DFT results

* amorphous InGaZnO$_{4}$, O atom (bonded to 1 In and 2 Ga; 2.27 Å from the defect) at an O vacancy holding one H (charge -1; as H on metal; the missing O was bonded to 3 In and 1 Ga; nearest metals Ga at 2.0 Å, Ga at 2.2 Å, In at 2.3 Å, In at 2.3 Å and In at 2.9 Å): LAK on r2SCAN geometries (remark: such values missed their lab check; a learned potential made the glass; metals trap two of the electrons, and in HSE06 such forms are almost never as stable as charge +1; includes a lasting rearrangement of the glass; the sign means little, as η is near 1) quadrupole coupling C_Q of ¹⁷O -3.94 MHz